First-principles data

- wurtzite BeO, -3.6% uniaxial deformation along [1-100]: WC theoretical electronic band gap 7.62 eV; vs experiment: unstrained BeO (P63mc): band gap = 10.6 eV
- Ca2Cu3PdGe2P2 (#5), (001)-plane biaxial strain: +2.4%, cell clamped out of plane: BEEF-vdW theoretical electronic band gap 0.00 eV
- CaCu5-type YCo5, +2% uniaxial deformation along [11-20]: AM05 theoretical electronic band gap 0.00 eV
- Ta2V3W (#166), -1% (11-20) biaxial strain: HSE06 theoretical electronic band gap 0.00 eV
- Pd5Ag (#12), -1% (001) biaxial strain: HISS theoretical electronic band gap 0.00 eV
- ZrV2S4 (#8), lattice fixed to that of ZrV2Se4: LDA theoretical electronic band gap 0.00 eV
- Pb7SSe5Te (#160), -1.5% uniaxial deformation along [0001]: HSE06 theoretical electronic band gap 0.72 eV
- InCrFCl2 (P4/mmm), spins up-up-down: HISS (remark: doubtful) theoretical electronic band gap 2.02 eV